First-principles data

According to DFT-r2SCAN, Sr2PdPt3Sn4 (space group P-4m2) has an optical absorption per unit volume of a small spherical particle in water between 400 and 700 nm of 32 μm²/μm³ and an optical absorption per unit volume of a small spherical particle in water between 700 and 1350 nm of 5.1 μm²/μm³.